chemisorbed H atom on acac-modified Ru(0001) (ligand density 2.5 nm⁻²), 1.59 nm² cell, acac: acetylacetonate; r2SCAN+rVV10//rev-vdW-DF2 (remark: the same calculation in rev-vdW-DF2 missed its lab check on clean surfaces); formation energy relative to H2(g): -0.65 eV